Computed values

We ran RPBE on Pt segregant at the Al-terminated Rh(111)/α-Al2O3(0001) coincidence interface (one solute atom per 0.75 nm², matched at 3:1 surface cells, rotated by 30°, Al2O3 strained by -2.2% and -2.2%) (remark: not checked against measurements; an idealized interface, with no sites tried inside the Al2O3; the cell's two interfaces act on each other across the thin layer) and found that its segregation energy from a substitutional site in bulk Rh (negative if bound) (most stable site) is -0.02 eV.
We ran RPBE on Ge at the fcc Rh Σ5 (210)[001] symmetric tilt GB (one solute atom per 0.81 nm²) (remark: the same calculation in r2SCAN missed its lab check) and found that its segregation energy from a substitutional site in bulk Rh (negative if bound) (most stable site) is -0.78 eV.
We ran rev-vdW-DF2 on Mg solute at the Rh(111)∥BLG coincidence-lattice interface (one solute atom per 0.81 nm², matched at 13:16 surface cells, rotated by 13.9°, graphene strained by -1.6% and -1.6%) (remark: not checked against measurements; an idealized interface, with no sites tried inside the graphene) and found that its segregation energy from a substitutional site in bulk Rh (negative if bound) (most stable site) is -0.65 eV.